Calculated properties

- RbH2PO3S in Cm: DFT (PBEsol) Hill-averaged shear modulus G_H 14.30 GPa, Young's modulus (Voigt–Reuss–Hill average) 36.01 GPa, isotropic Poisson ratio (VRH) 0.259, longitudinal acoustic velocity (polycrystalline average) 4.009 km/s, polycrystalline transverse sound velocity 2.287 km/s
- Cr1 Hf1 Mo3 Zr1 in R3m, rhombohedral: PET-OMat-S (machine-learned potential) Hill-averaged shear modulus G_H 57.95 GPa, Young's modulus (Voigt–Reuss–Hill average) 157.6 GPa, highest Γ-point phonon frequency of the simulation cell 330.0 cm⁻¹, formation energy referenced to the F-43m phases of HfZrCr4 and HfZrMo4 15.76 meV atom⁻¹, isotropic Poisson ratio (VRH) 0.359, longitudinal acoustic velocity (polycrystalline average) 5.223 km/s
- Cu1 Ga2 Zr1 in P4/nmm, tetragonal: MACE-MPA-0 (machine-learned potential) Hill-averaged shear modulus G_H 53.36 GPa, Young's modulus (Voigt–Reuss–Hill average) 137.1 GPa, elastic stiffness constant C11 182.9 GPa, elastic stiffness constant C12 89.07 GPa, elastic stiffness constant C13 76.54 GPa, elastic stiffness constant C33 127.4 GPa
- Co1 Mn1 Ni1 Zn1 in F-43m, cubic: PET-OMat-S (machine-learned potential) Hill-averaged shear modulus G_H 79.03 GPa, Young's modulus (Voigt–Reuss–Hill average) 203.5 GPa, elastic stiffness constant C11 212.6 GPa, elastic stiffness constant C12 132.8 GPa, elastic stiffness constant C44 124.6 GPa, isotropic Poisson ratio (VRH) 0.287
- ordered Sr0.75Ba0.25S in Pm-3m, cubic: SevenNet-l3i5+D3(BJ) (machine-learned potential) Hill-averaged shear modulus G_H 25.11 GPa, Young's modulus (Voigt–Reuss–Hill average) 64.14 GPa, elastic stiffness constant C11 103.2 GPa, elastic stiffness constant C12 20.30 GPa, elastic stiffness constant C44 17.75 GPa, isotropic Poisson ratio (VRH) 0.277
- ordered Pt5In0.5Ga0.5 in C2/m, monoclinic: PET-OMat-S (machine-learned potential) Hill-averaged shear modulus G_H 46.51 GPa, Young's modulus (Voigt–Reuss–Hill average) 130.1 GPa, highest Γ-point phonon frequency of the simulation cell 192.1 cm⁻¹, formation energy referenced to the Cmmm phases of Pt5In and Pt5Ga 6.320 meV atom⁻¹, isotropic Poisson ratio (VRH) 0.399, longitudinal acoustic velocity (polycrystalline average) 3.849 km/s
- H4 Na4 S1 Se2 Te1 in Cm, monoclinic: PET-OMat-S+D3(BJ) (machine-learned potential) Hill-averaged shear modulus G_H 7.97 GPa, Young's modulus (Voigt–Reuss–Hill average) 21.20 GPa, isotropic Poisson ratio (VRH) 0.330, longitudinal acoustic velocity (polycrystalline average) 3.232 km/s, polycrystalline transverse sound velocity 1.627 km/s, Θ_D (elastic) 203.5 K
- Li1 O4 Rb1 W1 in I-4, tetragonal: DFT (PBEsol) Hill-averaged shear modulus G_H 10.79 GPa, Young's modulus (Voigt–Reuss–Hill average) 27.62 GPa, elastic stiffness constant C11 49.55 GPa, elastic stiffness constant C12 13.41 GPa, elastic stiffness constant C13 13.04 GPa
- Bi1 K1 Li2 in Pmmn, orthorhombic: SevenNet-0 (machine-learned potential) Hill-averaged shear modulus G_H 7.71 GPa, Young's modulus (Voigt–Reuss–Hill average) 20.27 GPa, highest Γ-point phonon frequency of the simulation cell 349.9 cm⁻¹, isotropic Poisson ratio (VRH) 0.314, longitudinal acoustic velocity (polycrystalline average) 2.756 km/s, polycrystalline transverse sound velocity 1.434 km/s
- LaPdSn in P-6m2: MACE-MPA-0 (machine-learned potential) Hill-averaged shear modulus G_H 25.39 GPa, Young's modulus (Voigt–Reuss–Hill average) 67.57 GPa, elastic stiffness constant C11 124.8 GPa, elastic stiffness constant C12 84.18 GPa, elastic stiffness constant C13 44.78 GPa, elastic stiffness constant C33 64.16 GPa
- Pd1 Pt1 Ru1 Ti1 in Pmmm, orthorhombic: MACE-MPA-0 (machine-learned potential) Hill-averaged shear modulus G_H 106.2 GPa, Young's modulus (Voigt–Reuss–Hill average) 274.0 GPa, isotropic Poisson ratio (VRH) 0.289, longitudinal acoustic velocity (polycrystalline average) 5.337 km/s, polycrystalline transverse sound velocity 2.905 km/s, Θ_D (elastic) 392.5 K
- Cs1 La1 O6 Ti2 in C2/m, monoclinic: SevenNet-0 (machine-learned potential) Hill-averaged shear modulus G_H 35.34 GPa, Young's modulus (Voigt–Reuss–Hill average) 93.37 GPa, isotropic Poisson ratio (VRH) 0.321, longitudinal acoustic velocity (polycrystalline average) 5.578 km/s, polycrystalline transverse sound velocity 2.862 km/s, Θ_D (elastic) 365.2 K
- Hf1 N4 Nb1 Ti2 in P3m1, trigonal: MACE-MPA-0 (machine-learned potential) Hill-averaged shear modulus G_H 168.5 GPa, Young's modulus (Voigt–Reuss–Hill average) 420.3 GPa, elastic stiffness constant C11 562.0 GPa, elastic stiffness constant C12 173.1 GPa, elastic stiffness constant C13 143.2 GPa, elastic stiffness constant C33 467.4 GPa
- ordered CdS0.375Se0.125Te0.5 in P3m1, trigonal: PET-OMat-S (machine-learned potential) Hill-averaged shear modulus G_H 13.65 GPa, Young's modulus (Voigt–Reuss–Hill average) 36.85 GPa, elastic stiffness constant C11 59.62 GPa, elastic stiffness constant C12 32.94 GPa, elastic stiffness constant C13 28.06 GPa, elastic stiffness constant C33 69.65 GPa
- Au1 Sb1 Sr2 in Amm2, orthorhombic: DFT (PBEsol) Hill-averaged shear modulus G_H 20.73 GPa, Young's modulus (Voigt–Reuss–Hill average) 53.40 GPa, ΔE (vs. Fm-3m phase) 38.10 meV atom⁻¹, isotropic Poisson ratio (VRH) 0.288, longitudinal acoustic velocity (polycrystalline average) 3.236 km/s, polycrystalline transverse sound velocity 1.766 km/s
- Ag1 Ti1 Zr1 in P4/nmm, tetragonal: MACE-MPA-0 (machine-learned potential) Hill-averaged shear modulus G_H 34.03 GPa, Young's modulus (Voigt–Reuss–Hill average) 91.40 GPa, elastic stiffness constant C11 145.2 GPa, elastic stiffness constant C12 54.09 GPa, elastic stiffness constant C13 86.12 GPa, elastic stiffness constant C33 131.7 GPa
- half-Heusler ScRhTe: r2SCAN meta-GGA Hill-averaged shear modulus G_H 52.22 GPa, Young's modulus (Voigt–Reuss–Hill average) 136.9 GPa, elastic stiffness constant C11 186.5 GPa, elastic stiffness constant C12 87.25 GPa, elastic stiffness constant C44 54.04 GPa
- HfTaB4 in P6/mmm: PET-OMAD-S (machine-learned potential) Hill-averaged shear modulus G_H 197.8 GPa, Young's modulus (Voigt–Reuss–Hill average) 467.4 GPa, elastic stiffness constant C11 535.8 GPa, elastic stiffness constant C12 74.45 GPa, elastic stiffness constant C13 162.7 GPa, elastic stiffness constant C33 345.9 GPa
- Rb2HfCl6 in P-3m1: DFT (PBEsol) Hill-averaged shear modulus G_H 4.88 GPa, Young's modulus (Voigt–Reuss–Hill average) 13.05 GPa, elastic stiffness constant C11 32.12 GPa, elastic stiffness constant C12 10.37 GPa, elastic stiffness constant C13 4.63 GPa
- Ag1 Ba1 Te3 Y1 in Cmcm, orthorhombic: PET-OMAD-S (machine-learned potential) Hill-averaged shear modulus G_H 17.34 GPa, Young's modulus (Voigt–Reuss–Hill average) 44.87 GPa, isotropic Poisson ratio (VRH) 0.293, longitudinal acoustic velocity (polycrystalline average) 3.050 km/s, polycrystalline transverse sound velocity 1.649 km/s, Θ_D (elastic) 174.2 K
- CsZnP in P-6m2: PET-OMat-S+D3(BJ) (machine-learned potential) Hill-averaged shear modulus G_H 20.94 GPa, Young's modulus (Voigt–Reuss–Hill average) 52.72 GPa, elastic stiffness constant C11 92.85 GPa, elastic stiffness constant C12 31.12 GPa, elastic stiffness constant C13 8.58 GPa, elastic stiffness constant C33 60.04 GPa
- ordered Mo0.5W1.5O3 in R3, rhombohedral: DFT (PBEsol) Hill-averaged shear modulus G_H 184.1 GPa, Young's modulus (Voigt–Reuss–Hill average) 461.4 GPa, highest Γ-point phonon frequency of the simulation cell 726.9 cm⁻¹, formation energy referenced to the R-3c phases of Mo2O3 and W2O3 -6.676 meV atom⁻¹, isotropic Poisson ratio (VRH) 0.253, longitudinal acoustic velocity (polycrystalline average) 6.858 km/s
- Mo8 Ta1 in I4/mmm, tetragonal: EAM (force field) Hill-averaged shear modulus G_H 116.2 GPa, Young's modulus (Voigt–Reuss–Hill average) 302.8 GPa, elastic stiffness constant C11 423.3 GPa, elastic stiffness constant C12 172.0 GPa, elastic stiffness constant C13 171.3 GPa, elastic stiffness constant C33 420.4 GPa
- Al3 Au1 Hf3 Si2 in P-62m, hexagonal: MACE-MPA-0 (machine-learned potential) Hill-averaged shear modulus G_H 57.56 GPa, Young's modulus (Voigt–Reuss–Hill average) 154.0 GPa, elastic stiffness constant C11 201.6 GPa, elastic stiffness constant C12 127.8 GPa, elastic stiffness constant C13 131.7 GPa, elastic stiffness constant C33 241.9 GPa
- Al1 F6 Li2 Na1 in R-3, rhombohedral: PET-MAD-S 1.6+D3(BJ) (machine-learned potential) Hill-averaged shear modulus G_H 39.74 GPa, Young's modulus (Voigt–Reuss–Hill average) 99.90 GPa, elastic stiffness constant C11 117.2 GPa, elastic stiffness constant C12 40.46 GPa, elastic stiffness constant C13 40.45 GPa, elastic stiffness constant C33 141.6 GPa
- Al2 As6 Ga2 In3 Sb1 in Cm, monoclinic: DFT (PBEsol) Hill-averaged shear modulus G_H 31.89 GPa, Young's modulus (Voigt–Reuss–Hill average) 81.25 GPa, highest Γ-point phonon frequency of the simulation cell 338.8 cm⁻¹, formation energy referenced to the Cm phases of In3Ga4SbAs6 and In3Al4SbAs6 -1.169 meV atom⁻¹, isotropic Poisson ratio (VRH) 0.274, empirical Vickers hardness estimate 4.815 GPa
- ZrTaRu2 in Fm-3m: MACE-MPA-0 (machine-learned potential) Hill-averaged shear modulus G_H 37.39 GPa, Young's modulus (Voigt–Reuss–Hill average) 105.2 GPa, elastic stiffness constant C11 228.2 GPa, elastic stiffness constant C12 168.3 GPa, elastic stiffness constant C44 43.38 GPa, isotropic Poisson ratio (VRH) 0.407
- ordered HgS0.25Se0.5Te0.25 in R3m, rhombohedral: PET-OMat-S (machine-learned potential) Hill-averaged shear modulus G_H 13.74 GPa, Young's modulus (Voigt–Reuss–Hill average) 36.92 GPa, elastic stiffness constant C11 60.96 GPa, elastic stiffness constant C12 27.66 GPa, elastic stiffness constant C13 27.30 GPa, elastic stiffness constant C33 67.95 GPa
- Co2 Ge2 Zn1 in P-3m1, trigonal: SevenNet-l3i5 (machine-learned potential) Hill-averaged shear modulus G_H 45.56 GPa, Young's modulus (Voigt–Reuss–Hill average) 122.5 GPa, elastic stiffness constant C11 173.5 GPa, elastic stiffness constant C12 81.54 GPa, elastic stiffness constant C13 95.60 GPa, elastic stiffness constant C33 355.2 GPa
- Ge4 Si1 Sn1 in Imm2, orthorhombic: GFN1-xTB (tight binding) Hill-averaged shear modulus G_H 28.60 GPa, Young's modulus (Voigt–Reuss–Hill average) 75.54 GPa, isotropic Poisson ratio (VRH) 0.321, empirical Vickers hardness estimate 4.319 GPa, longitudinal acoustic velocity (polycrystalline average) 4.746 km/s, polycrystalline transverse sound velocity 2.440 km/s
- Ga1 Se2 Y1 in Pm, monoclinic: MACE-MPA-0 (machine-learned potential) Hill-averaged shear modulus G_H 32.34 GPa, Young's modulus (Voigt–Reuss–Hill average) 82.26 GPa, isotropic Poisson ratio (VRH) 0.272, longitudinal acoustic velocity (polycrystalline average) 4.251 km/s, polycrystalline transverse sound velocity 2.380 km/s, Θ_D (elastic) 277.2 K
- I1 Pb2 Sb1 in R-3m, rhombohedral: PET-OMAD-S (machine-learned potential) Hill-averaged shear modulus G_H 13.23 GPa, Young's modulus (Voigt–Reuss–Hill average) 35.06 GPa, elastic stiffness constant C11 50.49 GPa, elastic stiffness constant C12 18.99 GPa, elastic stiffness constant C13 29.45 GPa, elastic stiffness constant C33 45.01 GPa